Simulation summary

body-centered cubic niobium metal, In–vacancy pair moving on the Nb sublattice, path: the lowest for long-range travel / DFT-PBEsol (remark: this method makes the host too soft in shear; a rival form or path lies close; this method missed its lab check) / strain derivative of the migration barrier for biaxial strain in the (110) plane (tensile positive), minimum over orientations: -78 meV/% / biaxial strain sensitivity of the activation energy for migration, (110) plane, tension positive, signed maximum over orientations: 47 meV/% / min. dE_m/dε over orientations (uniaxial stress ∥ [100], tensile ε > 0): -16 meV/% / maximum strain derivative of the migration barrier over orientations, uniaxial stress along [100] (tensile strain positive): 8 meV/%